Calculated properties

crystal	space group	method	remark	energy of mixing from TeSe2 and CrSe2 in the P-3m1 structure [meV/atom]
Cr3 Se8 Te1	P3̄m1	r2SCAN+rVV10	doubtful: it includes the strain energy of another functional's geometry	-0.144